Computed values

Q: What does rev-vdW-DF2 give for chd adsorbed on Ir(111) precovered with 1.9 (EtCp) per nm² (1.61 nm² cell, chd: 1,3-cyclohexadiene) (remark: this method missed its lab check on clean surfaces)?
A: The adsorption energy, with more negative values meaning stronger binding is -2.12 eV.

Task: estimate the DFT (PBEsol) result for tetragonal (P42/nmc) Hf0.25Zr0.75O2 with Ti on 6.25% of the cation sites (stress-free, one quasi-random Zr23Hf7Ti2O64 cell) (remark: not checked against measurements; the cell is held, and may deform if free).
Answer: average ion-clamped dielectric constant ε_∞ 5.56